Computed values

Compound, Space group, Case, Functional, Remark, Result, expt.
PbCdSn2Te4, P2/m, "neutral Pb vacancy, 32-atom cell, from the pure elements", PET-OMAD-S (machine-learned potential), -, formation energy 1.14 eV, -
W3Mo2S10, -, "neutral S vacancy (site 4 of 5) in a sheet, 30-atom cell", BLYP, -, ionization energy 5.30 eV, -
Ba2CdBi2, Cmc2_1, "neutral Cd vacancy, 30-atom cell, from the pure elements", r²SCAN, -, formation energy 1.78 eV, -
Al2B3P4As(11-20), R3m, 5.2 Å film, r²SCAN+D4, -, surface energy 1.16 J/m², -
Ni2GaP, -, "slab model of the (010) surface, about 8 Å thick (on the ordered crystal's own axes), with As for the outermost P", HISS+SOC, -, computed band gap 0.00 eV, -
YOs2Si2, I4/mmm, -, LDA, -, computed band gap 0.00 eV, -
Sc2Rh4ZnSn(10-10), R-3m, 5.1 Å film, r²SCAN+rVV10, -, density of states within about 0.2 eV of the Fermi level 0.542 states/eV per atom, -
monoclinic V6C5, C2/m, "neutral N interstitial defect, 33-atom cell", LDA, -, density of states within about 0.4 eV of the Fermi level 0.526 states/eV per atom, -
ilmenite CdSnO3, R-3, -, M06-SX, -, computed widest gap near the Fermi level 3.196 eV; computed gap between filled and empty levels 3.196 eV, band gap = 3.07 eV (ilmenite)
Pb2FeTaO6, I4/m, -, r²SCAN+rVV10, not the ground state; doubtful, hole mass (harmonic mean over directions) 0.733 m_e, -
TiMoCu(100), P4/nmm, 4.7 Å film, LDA, -, density of states within about 0.2 eV of the Fermi level 1.031 states/eV per atom, -
Mn2Fe2Co(010), Fmmm, 7.9 Å film, WC, -, work function 4.75 eV, -
Hf3Nb3CoSb2, P-62m, -, r²SCAN+rVV10, -, formation energy -0.35 eV per atom, -
ZrSiO4, I4_1/amd, "Pd atom occupying a Zr lattice site, 1 in 6", HSE06, -, computed widest gap near the Fermi level 3.294 eV; computed gap between filled and empty levels 1.723 eV, "undoped ZrSiO4 (body-centred tetragonal, I41/amd): band gap = 6.5 eV (approximate experimental value)"
Zn2ScAs2, P-3m1, -, HISS, -, computed band gap 0.00 eV, -
Hg3Zn2SeTe4, Imm2, -, r²SCAN, -, lattice constant a 4.441 Å; lattice constant b 4.459 Å; lattice constant c 31.62 Å, -